crystal  symmetry  case  functional  remark  result
La4Zr3O12  R-3  +0.5% biaxial strain in the (0001) plane  MACE-MPA-0 (machine-learned potential)  -  energy relative to the unstrained cell 0.676 meV/atom; mean in-plane stress, positive in tension 1.535 GPa
SrGa2Se4 (strontium selenogallate)  Cccm, No. 66  -  DFT-LDA  -  mean electron mass 0.33 electron masses
YSc2AlN4  P2/m  -  PET-MAD-S 1.6+D3(BJ) (machine-learned potential)  without LO-TO splitting  top optical phonon 704 cm⁻¹
WTaS4  P-6m2, No. 187  -  TPSS  -  computed band gap 0.00 eV
Fe2CoPd  P4mm, No. 99  lattice fixed to that of Fe2CoNi  revTPSS  -  density of states within about 0.4 eV of the Fermi level 0.896 states/eV per atom; spin polarisation near the Fermi level -62.74 %; largest spin moment on one atom 2.894 μB
Sr4ScNbO8  C2/m  -  DFT (PBE)  doubtful  hole mass (harmonic mean over directions) 1.809 m_e
Cd2ZnTe3  P3m1  -1.2% biaxial strain in the (0001) plane  bond-order (force field)  -  energy relative to the unstrained cell 2.362 meV/atom; mean in-plane stress, positive in tension -1.052 GPa
In2Ga5P7  R3m, No. 160  -  DFT (PBE)  -  mean electron mass 0.08 electron masses